First-principles data

[HSE06 hybrid DFT] CdSb₂ in I4₁22: computed min. direct gap = 0.685 eV
[vdW-DF3-opt2] La₂Pd₂SnAs in P6̄m2, in the La₂Pd₂GeAs lattice: density of electronic states g(E) within roughly 0.2 eV on either side of the Fermi level = 0.482 states/eV per atom
[SevenNet-l3i5 (machine-learned potential)] Ru2Cu3 in I4/mmm: formation energy from the elements = 0.3 eV per atom
[r2SCAN meta-GGA] Ag₃BiS₄ in I4̄2m: calculated density = 5.500 g/cm^3, avg. NN distance rNN = 2.524 Å, unit cell dimension a = 5.843 Å, c-axis lattice parameter = 11.69 Å, average Bi-site bond length (4 nearest neighbors) = 2.560 Å
[SevenNet-0+D3(BJ) (machine-learned potential)] Cd4MgS3Te2 in R3m: atomic volume = 28 A^3/atom
[mTASK] NaTlFe2Se4 in C2: maximum site-projected spin moment = 3.505 μ_B
[r2SCAN meta-GGA] Al₂GaBAs₄ in Pmm2: CBM effective mass = 0.21 m_0
[SevenNet-l3i5 (machine-learned potential)] Hf₄ZnSnC₂ in P6̄m2: G_VRH = 57.13 GPa, Young's modulus E in the Hill approximation = 149.8 GPa, C11 = 210.0 GPa, C12 = 101.6 GPa, C13 = 95.18 GPa, C33 = 189.7 GPa